Na2PtCl4 (P4/m); r2SCAN; V/N 24.5 Å³/atom
CrAsS (Pmn21); r2SCAN+rVV10; V/N 17.7 Å³/atom
BaB2O3F2 (#150); r2SCAN; V/N 10.8 Å³/atom
YScGe2 (Amm2); r2SCAN; V/N 21.0 Å³/atom